DFT results

Calculations on the (001) surface of Pt6Pd5Ga (Immm, No. 71) (11.7 Å thick) with PET-OMat-S (machine-learned potential) yield an E_surf of 1.66 J/m2. Calculations on Bi substituting for Ni in δ-Al3Ni2 (P-3m1) (1 in 12) with HSE12 yield a density of electronic states g(E) within roughly 0.4 eV on either side of the Fermi level of 0.150 states/eV per atom. Calculations on a slab model of the (001) surface of Mg2Pd4Sn3 (~9 Å thick ({0001} of the parent hexagonal lattice)) with HSE12s yield a computed energy band gap of 0.00 eV. Calculations on the (11-20) surface of Ir2Co3Ag (P3m1, No. 156) (8.0 Å thick) with DFT (PBEsol) yield a computed energy band gap of 0.00 eV. With PBEsol+DMFT, we obtain for the (100) surface of LaRhGa (P4/nmm, No. 129) (6.4 Å thick) a maximum PM-phase persistent d-shell moment of 0.041 μB, a highest instantaneous on-site magnetic moment of the d electrons of 1.204 μB and a quasiparticle mass enhancement factor m*/m_b of 1.023. With DFT (PBEsol), we obtain for Hg substituting for Al (next to 6 Al, 1 Co, 1 Cu and 3 Rh) in RhCoCu2Al6 (P3m1) (1 in 18) a density of electronic states g(E) within roughly 0.4 eV on either side of the Fermi level of 0.386 states/eV per atom. With DFT (PBEsol), we obtain for GaAl2AsSb2 (I-4m2, No. 119) a conduction-band effective mass of 0.05 m₀. Calculations on the (11-20) surface of WMoCr (P3m1) (6.5 Å film) with DFT (PBEsol) (remark: doubtful) yield a density of electronic states g(E) within roughly 0.2 eV on either side of the Fermi level of 1.019 states/eV per atom. With PET-OMat-S (machine-learned potential), we obtain for TiNbWAl (P4mm, No. 99) a lowest zone-center optical phonon frequency (negative if imaginary) of 157.4 cm-1. With r²SCAN+rVV10, we obtain for the (101) surface of NiAu4Ag (P4/mmm, No. 123) (11.1 Å thick) an E_surf of 1.62 J/m2. Calculations on the (10-10) surface of GdPt2In (P63/mmc, No. 194) (3.9 Å thick) with MACE-MPA-0 (machine-learned potential) yield an E_surf of 1.49 J/m2. Calculations on barium-site strontium in MgZn2-type BaMg2 (1 of 12 replaced) with DFT (PBEsol) yield a density of electronic states g(E) within roughly 0.4 eV on either side of the Fermi level of 0.834 states/eV per atom. With r2SCAN meta-GGA, we obtain for a neutral aluminum self-interstitial in Zn3Al2Sn3N8 (P-4, No. 81) (32-atom supercell, referenced to the pure elements) a defect formation energy of 3.42 eV. With LC-ωPBE, we obtain for Fr2ZnCdAs2 (Amm2) a cell volume per atom of 32.7 Å³/atom. With r²SCAN+D3(BJ), we obtain for Ag substituting for Nb (site 3 of 3) in 4H-NbSe2 (P-6m2) (1 in 12) a density of electronic states g(E) within roughly 0.4 eV on either side of the Fermi level of 0.704 states/eV per atom. With r2SCAN meta-GGA, we obtain for In2B2PAs3 (P-4m2, No. 115) a computed energy band gap of 0.18 eV. With BLYP, we obtain for Ga3Al5N7P (P3m1) a computed energy gap between occupied and unoccupied states of 0.000 eV. With DFT (PBEsol), we obtain for Ti5Ru6Sb (Immm, No. 71) a cell volume per atom of 14.4 Å³/atom. With HSE06 hybrid DFT, we obtain for Zn3CuS4 (P-43m, No. 215) (remark: doubtful: the average over energy may be far from the value at the Fermi level itself, and can even change the other way) a density of electronic states g(E) within roughly 0.4 eV on either side of the Fermi level of 0.459 states/eV per atom. Calculations on the (010) surface of YPd6Zn5 (Cmmm, No. 65) (18.5 Å thick) with r2SCAN meta-GGA yield an E_surf of 1.50 J/m2. With PET-OMat-S (machine-learned potential), we obtain for Li substituting for Au in delta-AuSn (P63/mmc) (1 in 16) a substitutional energy of -0.21 eV. With r²SCAN+SOC, we obtain for neutral antisite germanium on the tantalum sublattice (6-fold site) in Ti3Ta3Ge4 (C2, No. 5) (30 atoms per supercell) a density of electronic states g(E) within roughly 0.4 eV on either side of the Fermi level of 0.437 states/eV per atom. With DFT (PBEsol), we obtain for a slab model of the (100) surface of BaAuNiSn2 (roughly 9 angstroms thick, using the ordered phase's crystallographic axes) a density of electronic states g(E) within roughly 0.2 eV on either side of the Fermi level of 0.718 states/eV per atom. With r²SCAN+SOC, we obtain for the (11-20) surface of Ga4BAs4Sb (R3m, No. 160) (7.9 Å thick) (remark: doubtful: it includes the strain energy of another functional's geometry) an E_surf of 0.46 J/m2.